crystal; symmetry; case; method; remark; mean atomic volume [Å³/atom]
hexagonal ordered W0.5Mo0.5S2; P-6m2; -3% biaxial strain parallel to (0001); GFN1-xTB (tight binding); doubtful: it relaxed to a cell whose proportions differ from the given one's by over 8%; 16.4